Calculated properties

Q: What does DFT (PBEsol) give for Co randomly substituted for Cu in cubic Cu [Fm-3m] (concentration of 12.0 per 100 lattice sites, magnetic moments initialized parallel) (remark: from only two cells)?
A: The minimum interatomic distance r$_{min}$ for Co-Co pairs is 2.34 Å, the closest Co···Cu contact is 2.44 Å and the minimum interatomic distance r$_{min}$ for Cu-Cu pairs is 2.47 Å.

Task: estimate the DFT (PBEsol) result for antisite disorder in CoSi2 [Fm-3m] (long-range order parameter 0.50, where 1 is ordered and 0 random, begun with parallel moments) (remark: the lattice partly rebuilt itself on relaxing; a cell changed shape, which a film might not allow; not fully relaxed).
Answer: minimum interatomic distance r$_{min}$ for Co-Co pairs 2.24 Å, closest Co···Si contact 2.10 Å and minimum interatomic distance r$_{min}$ for Si-Si pairs 2.29 Å